Calculated properties

DFT-r2SCAN run on Zn₃HgSe₂Te₂ in P3m1, trigonal, point defect P(Se) (next to 4 Zn), 1 out of 8 finished: cell parameter a = 4.189 Å, unit-cell edge length c = 14.15 Å, average distance from the impurity site to the 4 nearest atoms = 2.329 Å, change in cell volume per atom = -1.261 %
DFT-r2SCAN run on CdCu₂GeSe₂Te₂ in Fmm2, orthorhombic, point defect Ag(Cu), 12.5% Ag doping finished: N(E) within ~0.4 eV of EF = 0.108 states/eV per atom